First-principles data

Formula	Symmetry	System	Method	Calculated bandgap energy [eV]
SrMgAgSn$_{2}$	I$\bar{4}$m2	under uniaxial strain of -3% in the [001] direction	HSE03	0.00